Calculated properties

| Crystal | Symmetry | Case | Method | Result |
|---|---|---|---|---|
| scandium zirconium tungsten nitride Sc3Zr8WN12 | C2/m, monoclinic | - | r2SCAN | magnetic moment per atom 0.0 μB/atom |
| K2PdTe2 | Immm | (011) surface | r2SCAN+rVV10 | surface energy 0.3 J m⁻² |
| Pr-Ni-Ga compound PrNiGa | Pnma, orthorhombic | (2 0 1) surface, nonmagnetic calculation | r2SCAN | electron work function 3.4 eV |
| potassium molybdenum selenide K2Mo3Se4 | Pm-3m, cubic | - | r2SCAN | volume per atom 26 A^3/atom |
| B3N3TeZn | P-3, trigonal | - | r2SCAN | calculated Eg 1.3 eV |
| Rh2Si3Te3 | Pc | - | r2SCAN+rVV10 | crystal density 6.62 g/cm³; E_hull (compound itself excluded from the hull) 168 meV/atom; cohesion energy 4.49 eV per atom |
| Sc2ZrC2Bi2 | R3m | - | r2SCAN+D4 | volume per atom 20 A^3/atom |
| potassium thorium selenide K2Th2Se5 | Cmc2_1, orthorhombic | - | r2SCAN | shear elastic modulus 10 GPa; Young's modulus 28 GPa |
| Ba2O6SbTl | C2/m, monoclinic | (3 1 -1) surface | r2SCAN | surface energy 1.0 J m⁻² |
| cesium bismuth oxide CsBiO2 | C2/c, monoclinic | element: Cs | r2SCAN, initial state alone | average cesium 3d5/2 XPS binding energy (initial-state estimate) 722.52 eV; site-to-site spread (max − min) of Cs 3d5/2 binding energies in the initial-state approximation 0.00 eV |
| Bi2Ge3Te6 | C2/m, monoclinic | - | r2SCAN+D4 | magnetic moment per atom 0.0 μB/atom |
| Ba2Nb7O10 | I4/mmm | - | r2SCAN | magnetic moment per atom 0.0 μB/atom |
| Ag2O4SiZn | Pc, monoclinic | - | r2SCAN | electronic part of the relative permittivity at the r²SCAN level 4.04 |
| Mg6SSe5 | C2/m, monoclinic | - | HSE06 | calculated minimum vertical gap between the valence and conduction bands 2.88 eV; calculated band gap including spin-orbit coupling 2.65 eV; crystal density 3.98 g/cm³; E_hull (compound itself excluded from the hull) 20 meV/atom |
| LiMg2AlTe4 | I-4 | - | r2SCAN | volume per atom 32 A^3/atom |
| SrHgS2 | Pnnm | - | r2SCAN | volume per atom 28 A^3/atom |